First-principles data

NdTe2 (P4/nmm) by r²SCAN+rVV10 => elastic tensor component C11 93.6 GPa, elastic tensor component C12 58.1 GPa, elastic tensor component C13 34.8 GPa, elastic tensor component C33 115 GPa, elastic tensor component C44 28.9 GPa, elastic tensor component C66 29.7 GPa
SrSc2F8 (C2/m) by r²SCAN => elastic tensor component C11 221 GPa, elastic tensor component C12 61.9 GPa, elastic tensor component C13 67.0 GPa, elastic tensor component C22 214 GPa, elastic tensor component C23 71.8 GPa, elastic tensor component C33 183 GPa
Sc5Ir6Zn (Immm) by r²SCAN => elastic tensor component C44 93.0 GPa, elastic tensor component C55 70.0 GPa, elastic tensor component C66 92.4 GPa
CrSbSe3 (P2_1/m) by r²SCAN+rVV10 => elastic tensor component C44 8.1 GPa, elastic tensor component C55 11.9 GPa, elastic tensor component C66 32.8 GPa, elastic tensor component C15 -0.1 GPa, elastic tensor component C25 1.2 GPa, elastic tensor component C35 0.3 GPa